Task: estimate the r²SCAN result for an In atom (bonded to 6 O; 3.93 Å from the defect) at interstitial H (charge -1; as H on metal; nearest metals Ga at 1.8 Å, In at 2.0 Å, Ga at 2.9 Å, In at 2.9 Å and In at 3.0 Å) in InGaZnO4 (amorphous) (remark: such values missed their lab check, which had only other elements; a learned potential made the glass; usually not the lowest form at this charge).
Answer: indium-115 quadrupolar coupling C_Q 105 MHz and electric-field-gradient (EFG) asymmetry η 0.71

Q: What does r2SCAN+rVV10+SOC give for substitutional O at an inner N site in a freestanding MoSi2N4 monolayer (remark: depends on the cell's size; such values missed their lab check)?
A: The transition level ε(0/-1) measured from the VBM is 2.31 eV, the transition level ε(0/-1) measured down from the CBM is -0.40 eV and the CTL (0/-1) w.r.t. vacuum is -3.17 eV.

Q: What does GGA-PBEsol give for the non-symmetric (7 -5 10)/(3 -1 22) boundary between C11b MoSi2 crystallites misoriented by 64° (remark: not checked against measurements)?
A: The γGB is 2.35 J/m2.

Q: What does DD-PBE0 give for one extra H2O molecule (intact or dissociated into two OH groups) in amorphous In-Ga-Zn-O (In:Ga:Zn = 2:1:1) (at a site beside a void where it rests at charge 0 as two hydroxyls, with O bonded to In at 2.14 Å, In at 2.14 Å, and O bonded to Zn at 2.06 Å, In at 2.12 Å, Fermi level at the conduction band minimum, against water vapour) (remark: a learned potential made the glass; not checked against measurements, and a related check on crystals missed; without dispersion; one site in one model)?
A: The E^f (q = 0) is -0.87 eV.